compound  symmetry  system  theory  remark  result
NiSi$_2$  Fm$\bar{3}$m  fluorine interstitial (F$_{\mathrm{i}}$), ground-state configuration, F adjacent to 8 Si and 6 Ni, for HF reacting to give dissolved F and free H$_2$  r²SCAN+rVV10 on rescaled r²SCAN geometries  not checked against measurements  solution energy (without zero-point energy) 2.39 eV; solution energy (with zero-point energy from r2SCAN) 2.32 eV
W  Pm$\bar{3}$n  substitutional hafnium dopant (Hf$_{\mathrm{W}}$), lowest-energy inequivalent site  PBEsol on r²SCAN geometries  not checked against measurements  solution energy (against bulk Hf) 0.11 eV
excess Co atom in non-crystalline MgAl$_2$O$_4$  -  charge q = +1, E$_F$ − E$_{VBM}$ = E$_g$/2, mean of the per-cell minimum-energy sites  PBEsol on r²SCAN geometries  not checked against measurements; a learned potential made the glass  solution energy (against bulk Co) 2.39 eV; solution energy (against a free Co atom) -3.43 eV
TiSi2  Cmcm  Au on Si's site, the lowest of the inequivalent sites  optB86b-vdW on r²SCAN geometries  not checked against measurements  solution energy (against bulk Au and bulk Si) 0.21 eV
Ni2Al3  P-3m1  Mg on Al's site, the lowest of the inequivalent sites, rich limits set by the pure elements or spontaneous vacancies, ignoring other compounds  RPBE on r²SCAN geometries  not checked against measurements  solution energy (Ni-rich, Mg from bulk Mg) 0.01 eV; solution energy (Al-rich, Mg from bulk Mg) 1.00 eV
ZrSi$_2$  Cmcm  nickel at the silicon position (Ni$_{\mathrm{Si}}$), lowest-energy inequivalent site  RPBE on r²SCAN geometries  not checked against measurements  solution energy (against bulk Ni and bulk Si) -0.13 eV
excess Co atom in non-crystalline ZrSiO$_4$  -  charge q = +2, E$_F$ − E$_{VBM}$ = E$_g$/2, mean of the per-cell minimum-energy sites  r²SCAN  not checked against measurements; a learned potential made the glass  solution energy (against bulk Co) 0.13 eV; solution energy (against a free Co atom) -4.50 eV
Pt  Fm$\bar{3}$m  argon interstitial (Ar$_{\mathrm{i}}$), minimum-energy Ar_Pt kick-out configuration, Ar adjacent to 13 Pt, Pt host atoms displaced from lattice sites, Ar from Ar gas  RPBE on rescaled r²SCAN geometries  not checked against measurements; run without spin, though r2SCAN would give the crystal moments; the small cell strains the interstitial, raising its energy  solution energy (without zero-point energy) 10.27 eV; solution energy (with zero-point energy from r2SCAN) 10.31 eV